| compound | space group | system | functional | remark | result |
|---|---|---|---|---|---|
| barium tin oxide (BaSn2O3) | C2/c, no. 15 | (110) surface, O-terminated, with 2 Sn, O and Ba2O2 beneath, from the bulk band edges | HSE06 hybrid DFT | - | electron affinity 2.9 eV |
| kesterite Ag2ZnSnTe4 | - | fluorine on the tellurium site | HSE06 hybrid DFT | further charges may be stable | (-/+) CTL above the VBM 0.50 eV; (-/+) CTL below the CBM 0.38 eV |